## a free-standing (101) film of 8 cation layers cut from polar orthorhombic (Pca21) Hf0.5Zr0.5O2, polar axis c, Hf and Zr in alternate planes, with 1 × (3 O replaced by 2 N) on each face per 37 Å² cell, faces named by its polarization as cut
r²SCAN+rVV10 results
remark: not checked against measurements; the film left that phase as it relaxed, and what it became depends on the search
average bond length d<sub>avg</sub> of O coordinated to 3 metal atoms at the surface with negative polarization charge: 2.14 Å
mean Bader charge on O atoms coordinated to 3 cations on the negatively poled surface: -1.33 e